Simulation summary

Al2In2SbAs3 (space group P-4m2)
functional: PBEsol+D3(BJ)-ATM
bulk modulus: 64 GPa

MgCN2 (space group P6_3/mmc), under uniaxial strain of -3.6% in the [1-100] direction, other dimensions fixed
functional: B3LYP
calculated smallest direct gap: 5.670 eV

YCr2GeSi (space group I4mm)
functional: PET-OMat-S (machine-learned potential)
remark: not the ground state; without LO-TO splitting
highest zone-center phonon frequency: 391 cm⁻¹

intermetallic NbW3Al4 (space group Pm)
functional: DFT-PBEsol
density of states within about 0.2 eV of the Fermi level: 0.541 states/eV per atom
shear modulus (Hill average): 30.75 GPa
Young's modulus (Hill average): 87.41 GPa
Poisson's ratio (Hill average): 0.421
longitudinal speed of sound in a polycrystal: 4.728 km/s
transverse speed of sound in a polycrystal: 1.746 km/s

IrPTe (space group P2_13)
functional: SOGGA11
remark: without LO-TO splitting
highest zone-center phonon frequency: 382 cm⁻¹

W8Al3C (space group P422)
functional: DFT-PBEsol
formation energy: 0.3 eV per atom

intermetallic Cd2LaZn3 (space group P6/mmm), fixed Mg2LaZn3 cell
functional: DFT-PBEsol
resistivity at 300 K: 92 μΩ cm

intermetallic MoPt3 (space group I4/mmm)
functional: DFT-PBEsol
lowest optical phonon at the zone centre (negative if imaginary): 126.8 cm⁻¹

CaSrNCl (space group R3m)
functional: DFT-r2SCAN
volume: 21 Å³ per atom

CdRb2F2Cl2 (space group I4/mmm), at a pressure of 6 GPa
functional: PET-MAD-S 1.6+D3(BJ) (machine-learned potential)
remark: without LO-TO splitting
highest zone-center phonon frequency: 450 cm⁻¹

NbMoSSe3 (space group P3m1)
functional: HSE06+D3(BJ)
formation energy: -0.9 eV per atom

Heusler Co2MnGa (space group Fm-3m)
functional: LDA+SOC
density of states within about 0.2 eV of the Fermi level: 0.584 states/eV per atom
largest spin moment on one atom: 2.591 μB
largest orbital moment on one atom, in size: 0.019 μB
expt.: ordered moment = 3 μB (L21, for Mn)

MgNa2SiSe4 (space group I-42m)
functional: N12
volume: 23 Å³ per atom

Ti4CSb2N (space group P-3m1)
functional: DFT-HSE06
calculated band gap: 0.0 eV

scandium aluminum nitride Sc2AlN3 (space group Immm), at a pressure of 5 GPa
functional: DFT-PBEsol
calculated band gap: 0.3 eV

yttrium lutetium nickel antimonide YLu3Ni4Sb4 (space group P-43m)
functional: DFT-r2SCAN
density: 9.076 g/cm³
mean distance to the nearest neighbour: 2.699 Å
lattice constant a: 6.252 Å
mean distance from Y to its 4 nearest neighbours: 2.731 Å
mean distance from Lu to its 4 nearest neighbours: 2.699 Å

CaMg7 (space group P-6m2)
functional: DFT-PBEsol
formation energy: 0.0 eV per atom

intermetallic Mo2Co (space group I4/mcm)
functional: DFT-PBEsol
bulk modulus: 285 GPa

K4H2O2BrCl (space group Pm)
functional: DFT-HSE06
calculated smallest direct gap: 5.290 eV

C49 ZrSi2
functional: PET-OMat-S (machine-learned potential)
lowest optical phonon at the zone centre (negative if imaginary): 148.9 cm⁻¹

CdGeN2 (space group I-42d)
functional: WC
remark: without LO-TO splitting
highest zone-center phonon frequency: 736 cm⁻¹

calcium yttrium tin nitride CaY2SnN (space group P4/mmm)
functional: DFT-PBEsol
resistivity times mean free path, ρλ (in the basal plane): 21.43 10⁻¹⁶ Ω m²
resistivity times mean free path, ρλ (along c): 24.36 10⁻¹⁶ Ω m²
Poisson's ratio (Hill average): 0.202
longitudinal speed of sound in a polycrystal: 5.598 km/s
transverse speed of sound in a polycrystal: 3.422 km/s
elastic Debye temperature: 404.1 K

intermetallic Nb2Mo4IrAl (space group Pm)
functional: PET-OMAD-S (machine-learned potential)
lowest optical phonon at the zone centre (negative if imaginary): 104.2 cm⁻¹

scandium zinc hafnium oxide Sc2ZnHfO6 (space group R3)
functional: r²SCAN+D3(BJ)
formation energy: -3.4 eV per atom